Simulation summary

r2SCAN run on Ni3In2Si3O12 in Pnma finished: volume = 11.3 Å³ per atom